First-principles data

| formula | space group | case | method | remark | result |
|---|---|---|---|---|---|
| Ta2TiSi2C5 | P3m1, no. 156 | P3m1 order with 40% unlike pairs | r²SCAN | - | a 3.230 Å; unit cell dimension c 13.76 Å; ρ 7.025 g/cm3; average nearest-neighbor distance 1.970 Å |
| Hg6TeSe5 | P1, no. 1 | - | PET-OMat-S (machine-learned potential) | - | enthalpy of formation -0.16 eV/atom |
| NaCd2InS4 | Cm | - | GGA-PBEsol | - | average volume per atom 25.4 Å³ per atom |
| Mg3S2Se | Imm2, no. 44 | - | r²SCANh | - | calculated energy band gap 4.12 eV |
| Hf2InTe4 | P2/m | +2% uniaxial strain along [010] | r²SCAN | - | longest In–X distance (X = first-shell neighbor) 3.457 Å; average Poisson strain -0.466 % |
| FePtNiSi3 | Pmm2, no. 25 | - | GGA-PBEsol | without LO-TO splitting | highest optical phonon frequency at Γ 381 cm-1 |
| Sr2Mg2SiGe | Pmc2_1, no. 26 | - | r²SCAN | - | enthalpy of formation -0.55 eV/atom |
| Y5AsSe4 | Immm, no. 71 | on the lattice of Sc5AsSe4 | r²SCAN | - | density of states N(E) averaged over approximately EF ± 0.2 eV 0.351 states/eV per atom |
| TiNbPb2As2 | P4mm, no. 99 | - | rev-vdW-DF2 | - | density of states N(E) averaged over approximately EF ± 0.2 eV 0.466 states/eV per atom |
| KHgSe | C2/m, no. 12 | on the lattice of KHgS | HSE06@PBE | - | calculated energy band gap 1.58 eV |
| RbPrSe2 | R-3m, no. 166 | at 0.5 GPa | r²SCAN | - | average vF 0.523 10⁵ m/s; DOS spin polarization near EF 100 %; largest local spin magnetic moment μ_spin 1.879 μB |
| AgNCO | Cmcm, no. 63 | at 8 GPa | r²SCAN+D3(BJ) | - | average volume per atom 12.0 Å³ per atom |
| Gd2CN2O2 | P-3m1 | +1.5% biaxial strain in the (0001) plane, other dimensions held | GGA-PBEsol | - | harmonic average of the effective mass of holes over crystal directions 2.682 m_0; largest local spin magnetic moment μ_spin 6.859 μB; ΔE vs. the undeformed cell 5.179 meV atom⁻¹; mean biaxial stress (tension positive) 3.748 GPa |
| SrPdMnGe2 | I-4m2, no. 119 | - | DFT-LDA | - | density of states N(E) averaged over approximately EF ± 0.2 eV 0.779 states/eV per atom; DOS spin polarization near EF -3.28 %; largest local spin magnetic moment μ_spin 2.403 μB; MAE per atom (> 0 for easy axis) 0.073 meV atom⁻¹; magneto-crystalline anisotropy energy (MAE) per volume (positive values favour an easy axis) 0.645 MJ/m³; μ_orb of the most magnetic element 0.008 μB |
| AgS | C2/c, no. 15 | - | r²SCAN | - | ρ 5.834 g/cm3; a 6.080 Å; length of lattice vector b 4.296 Å; unit cell dimension c 6.331 Å; cell angle beta (conventional cell) 105.6 deg |
| orthorhombic AgAlO2 | - | +1% uniaxial strain along [010] | GGA-PBEsol | - | strong-absorption onset (α = 10 μm⁻¹) 3.472 eV; reflectance (589 nm) 13.47 %; refractive index n (λ = 589 nm) 2.140; imaginary refractive index (589 nm) 0.182; refractive index n (λ = 193 nm) 2.021; imaginary refractive index (193 nm) 0.889 |